SOCl2 adsorbed on OH-terminated amorphous HfO2 (6.7 OH nm⁻²), molecularly adsorbed at 0.84 per nm² by r²SCAN+rVV10 (remark: one small patch, and a learned potential made the glass; at best metastable, as a reacted form is lower in r2SCAN+rVV10) => shortest bond from adsorbate O to surface Hf 2.62 Å, shortest O-H···Cl hydrogen bond length, from surface H to acceptor Cl 2.39 Å, largest change in S–Cl bond distance upon adsorption 0.064 Å, largest change in S–O bond distance upon adsorption 0.012 Å